Computed values

O interstitial defect in amorphous In2O3, charge -2, as an oxide ion, with O bonded to In at 2.09 Å, In at 2.18 Å, In at 2.29 Å, In at 2.41 Å | r²SCAN (remark: a learned potential made the glass) | highest local vibrational mode frequency of the defect (harmonic, frozen host) 522 cm⁻¹ | Bader effective charge of that O -1.30 e
O_i in a-In-Ga-Zn-O (In:Ga:Zn = 3:1:1), charge -2, as an oxide ion, with O bonded to Ga at 1.99 Å, In at 2.13 Å, In at 2.14 Å, Ga at 2.17 Å | r²SCAN (remark: a learned potential made the glass) | highest local vibrational mode frequency of the defect (harmonic, frozen host) 544 cm⁻¹ | Bader effective charge of that O -1.30 e
fluorine incorporated in place of oxygen in an amorphous In-Zn-O network (In-to-Zn ratio of 5 to 1), charge +1, as a fluoride ion, with F bonded to In at 2.19 Å, In at 2.26 Å, In at 2.58 Å | r²SCAN (remark: a learned potential made the glass) | highest local vibrational mode frequency of the defect (harmonic, frozen host) 350 cm⁻¹ | Bader effective charge of that F -0.81 e
F_i in a-In-Ga-Zn-O (In:Ga:Zn = 2:3:1), charge -1, as a fluoride ion, with F bonded to Ga at 1.99 Å, Ga at 1.99 Å | r²SCAN (remark: a learned potential made the glass) | highest local vibrational mode frequency of the defect (harmonic, frozen host) 387 cm⁻¹ | Bader effective charge of that F -0.79 e